Computed values

SCAN run on MnTe2 [P63/mmc, #194] (remark: not the ground state) finished: magnetic moment = 1.0 μB/atom